First-principles data

LDA predicts that cubic SrZrO3 has a formation energy of -3.83 eV per atom. As measured, SrZrO3 (Pnma) has a formation enthalpy of -1767.3 kJ/mol (298 K).
MACE-MPA-0 (machine-learned potential) predicts that orthorhombic Na2GeO3 (space group Cmc21) has a formation energy of -1.93 eV per atom.
PBEsol gives tetragonal hafnium tin oxide (HfSnO4) (space group P4/mmm) a formation energy of -2.55 eV per atom.
LDA predicts that Pb4SSe3 (space group Pmm2) (started as Pmm2) (remark: doubtful: it includes the strain energy of another functional's geometry) has a formation energy of -0.52 eV per atom.
PBE gives orthorhombic osmium tin oxide (OsSnO) (space group Pmn21) (remark: doubtful: it relaxed to a cell whose proportions differ from the given one's by over 8%) a formation energy of -0.15 eV per atom.
PBEsol predicts that Zn2Cd2Se3Te (space group P3m1) has a formation energy of -0.53 eV per atom.
r2SCAN predicts that tetragonal Ca2ZrTiO4S2 (space group I4mm) (remark: doubtful: it includes the strain energy of another functional's geometry) has a formation energy of -3.03 eV per atom.
PBE+U gives tetragonal copper chromium fluoride (CuCrF4) (space group I41md) a formation energy of -2.39 eV per atom.